Simulation summary

1. CH3OH* to CH3* + OH* conversion on an acac-precovered Mo(321) surface (1.8 acac per nm²), 1.67 nm² cell, acac: acetylacetonate: RPBE//rev-vdW-DF2 (remark: the layer has a lower arrangement that the search missed; the program warned about an electronic state) energy barrier for the surface reaction from the adsorbed initial state 0.83 eV, reverse barrier referenced to the products adsorbed separately 2.87 eV
2. breakdown of CCO already adsorbed on rhodium (100) into CO* and adsorbed C: r2SCAN+rVV10//rev-vdW-DF2 (remark: the same calculation in rev-vdW-DF2 missed its lab check) energy barrier for the surface reaction from the adsorbed initial state 0.38 eV